First-principles data

We ran v2-sregTM on NbSe2 (space group P63/mmc, No. 194) ((0001) biaxial strain, ε = -1%) and found that its DOS near EF (about ±0.4 eV) is 0.603 states/eV per atom.